At the AM05 level, LaMnCu (space group Imma, no. 74) (remark: not the ground state) shows a density of states within about 0.2 eV of the Fermi energy of 1.301 states/eV per atom, a spin polarisation of the electronic states near the Fermi level of -37.16 % and a largest on-site spin moment of 3.132 μ_B. At the GGA-PBE level, TaNb3N4 (space group P-6m2, no. 187) (+1.5% uniaxial strain along [0001]) shows a density of states within about 0.2 eV of the Fermi energy of 0.083 states/eV per atom. According to GGA-PBEsol, RhCo (space group R-3m, no. 166) (-1% uniaxial strain along [1-100]) has a density of states within about 0.2 eV of the Fermi energy of 1.525 states/eV per atom, a ⟨vF⟩ of 3.596 10⁵ m/s, a spin polarisation of the electronic states near the Fermi level of -15.22 %, a largest on-site spin moment of 1.707 μ_B, a strain energy per atom of 1.444 meV atom⁻¹ and a stress along the uniaxial loading direction (positive for tension) of -3.678 GPa. At the PBE+SOC level, SnPbGe2 (space group P3m1, no. 156) shows a density of states within about 0.2 eV of the Fermi energy of 0.117 states/eV per atom. At the revTPSS level, CuSiO3 (space group Pmn21, no. 31) (at 2 GPa) shows a density of states within about 0.2 eV of the Fermi energy of 0.314 states/eV per atom. According to GGA-PBE, Y4Se3 (space group R-3m, no. 166) has a density of states within about 0.2 eV of the Fermi energy of 0.595 states/eV per atom. At the rSCAN level, Ta2HfC3 (space group I4/mmm, no. 139) (on the lattice of Ta2NbC3) shows a density of states within about 0.2 eV of the Fermi energy of 0.263 states/eV per atom. According to GGA-PBE, rock-salt TiN (space group Fm-3m) has a density of states within about 0.2 eV of the Fermi energy of 0.425 states/eV per atom and a ⟨vF⟩ of 7.022 10⁵ m/s. At the GGA-PBE level, SbGa3N2AsP (space group Cm, no. 8) shows a density of states within about 0.2 eV of the Fermi energy of 0.131 states/eV per atom. According to GGA-PBE, rock-salt SiC (space group Fm-3m) has a density of states within about 0.2 eV of the Fermi energy of 0.150 states/eV per atom, a ⟨vF⟩ of 5.172 10⁵ m/s, a G_VRH of 201.5 GPa, an E_Hill of 475.1 GPa, a single-crystal elastic constant C11 of 384.4 GPa and a single-crystal elastic constant C12 of 177.9 GPa. Measurements on SiC (phase not stated) find a shear modulus of 170 GPa (polycrystal, 298 K). Measurements on SiC (α, P63mc) find a Young's modulus of 490 GPa (single crystal, whisker, tensile modulus along whisker axis). At the r²SCAN level, Sn2CSi (space group P3m1, no. 156) (+2.4% uniaxial strain along [0001]) shows a density of states within about 0.2 eV of the Fermi energy of 0.163 states/eV per atom and a ⟨vF⟩ of 3.785 10⁵ m/s. According to rev-vdW-DF2, InSn (space group Cmme, no. 67) (at 1 GPa) has a density of states within about 0.2 eV of the Fermi energy of 0.480 states/eV per atom and a ⟨vF⟩ of 10.40 10⁵ m/s. According to r²SCAN, VRuSi (space group F-43m, no. 216) (on the lattice of VNiSi) has a density of states within about 0.2 eV of the Fermi energy of 1.269 states/eV per atom and a ⟨vF⟩ of 2.703 10⁵ m/s. At the r²SCAN+rVV10 level, HfTi2N3 (space group P-3m1) shows a density of states within about 0.2 eV of the Fermi energy of 0.342 states/eV per atom. According to vdW-DF2, Mo2Pt3Pd (space group Pmm2, no. 25) (+2% biaxial strain in the (001) plane, other dimensions held) has a density of states within about 0.2 eV of the Fermi energy of 0.809 states/eV per atom, a strain energy per atom of 19.31 meV atom⁻¹ and a direction-averaged in-plane stress σip (positive for tension) of 8.360 GPa. At the GGA-PBEsol level, Sc2In (space group P63/mmc, no. 194) (-0.5% biaxial strain in the (11-20) plane) shows a density of states within about 0.2 eV of the Fermi energy of 1.342 states/eV per atom, a strain energy per atom of 0.469 meV atom⁻¹ and a direction-averaged in-plane stress σip (positive for tension) of -0.688 GPa. At the GGA-PBEsol level, LaIn3Si2 (space group P6/mmm) shows a density of states within about 0.2 eV of the Fermi energy of 0.572 states/eV per atom. According to LDA (VWN), AgCuAl (space group P3m1, no. 156) has a density of states within about 0.2 eV of the Fermi energy of 0.295 states/eV per atom and a ⟨vF⟩ of 9.310 10⁵ m/s. At the r²SCAN level, GdZn2 (space group P6/mmm, no. 191) (at 3 GPa) (remark: doubtful) shows a density of states within about 0.2 eV of the Fermi energy of 0.605 states/eV per atom. According to GGA-PBE, Ni6SiGe2 (space group P-6) has a density of states within about 0.2 eV of the Fermi energy of 0.426 states/eV per atom. At the GGA-PBE level, PtFeCo3Ni3 (space group P4mm, no. 99) (-1.5% biaxial strain in the (001) plane) shows a density of states within about 0.2 eV of the Fermi energy of 1.144 states/eV per atom, a spin polarisation of the electronic states near the Fermi level of -65.96 %, a largest on-site spin moment of 2.729 μ_B, a strain energy per atom of 4.609 meV atom⁻¹ and a direction-averaged in-plane stress σip (positive for tension) of -3.745 GPa. At the DFT-LDA level, VNbO4 (space group Imm2, no. 44) (remark: doubtful) shows a density of states within about 0.2 eV of the Fermi energy of 0.309 states/eV per atom and a spin polarisation of the electronic states near the Fermi level of 71.99 %. At the revPBE level, AlTaS4 (space group Cmmm, no. 65) shows a density of states within about 0.2 eV of the Fermi energy of 0.156 states/eV per atom. At the GGA-PBE level, Pb2TiNbO6 (space group P4/mmm, no. 123) shows a density of states within about 0.2 eV of the Fermi energy of 0.243 states/eV per atom. According to WC, ZnTaN2 (space group P-6m2) has a density of states within about 0.2 eV of the Fermi energy of 0.440 states/eV per atom and a ⟨vF⟩ of 3.518 10⁵ m/s. According to GGA-PBE, Ga2Al2PSb3 (space group R3m) has a density of states within about 0.2 eV of the Fermi energy of 0.041 states/eV per atom. According to DFT-LDA, IrPt (space group R-3m, no. 166) (+3% biaxial strain in the (10-10) plane) has a density of states within about 0.2 eV of the Fermi energy of 1.383 states/eV per atom, a ⟨vF⟩ of 4.622 10⁵ m/s, a strain energy per atom of 41.64 meV atom⁻¹ and a direction-averaged in-plane stress σip (positive for tension) of 14.60 GPa. According to GGA-PBEsol, TiCu (space group P-6m2, no. 187) (at 4.5 GPa) has a density of states within about 0.2 eV of the Fermi energy of 1.009 states/eV per atom and a ⟨vF⟩ of 3.065 10⁵ m/s. According to GGA-PBE, orthorhombic WP2 (-1% biaxial strain in the (100) plane) has a density of states within about 0.2 eV of the Fermi energy of 0.192 states/eV per atom, a strain energy per atom of 3.982 meV atom⁻¹ and a direction-averaged in-plane stress σip (positive for tension) of -4.324 GPa. According to GGA-PBE, AgCuAl2 (space group P4/mmm, no. 123) (on the lattice of NiCuAl2) has a density of states within about 0.2 eV of the Fermi energy of 0.304 states/eV per atom and a ⟨vF⟩ of 7.039 10⁵ m/s. At the r²SCAN level, Ta2W3CN4 (space group Amm2, no. 38) shows a density of states within about 0.2 eV of the Fermi energy of 0.322 states/eV per atom. According to WC, Mo2Rh (space group Fm-3m, no. 225) has a density of states within about 0.2 eV of the Fermi energy of 1.124 states/eV per atom and a ⟨vF⟩ of 3.732 10⁵ m/s.